First-principles data

TaSiCSn (space group P3m1), at 15 GPa
functional: WC
DOS near EF (about ±0.4 eV): 0.650 states/eV per atom

Ir3NiSi8 (space group Pmmm)
functional: DFT (PBE)
DOS near EF (about ±0.4 eV): 0.277 states/eV per atom